Computed values

We ran r2SCAN on the (212) TiNiPt2 surface (space group P4/mmm, No. 123) (spin-unpolarized) and found that its work function is 4.63 eV.
When the (131) NbGe2 surface (space group Cmcm, No. 63) is calculated with r2SCAN, the surface energy is 0.66 J/m².
We ran r2SCAN on Li2SiO3 (space group C2/m) and found that its density is 3.33 g/cm³, its energy above competing phases is 74 meV/atom and its cohesive energy is 5.38 eV/atom. Measurements on Li2SiO3 (Cmc21) find a density of 2.52 g/cm³.
We ran r2SCAN on the (010) Ga3BN4 surface (space group Cm, No. 8) and found that its ionization energy is 5.63 eV.